DFT (r2SCAN) predicts that monoclinic In5HfN6 [C2/m] has a mean In-site bond distance (CN = 6) of 2.370 angstrom.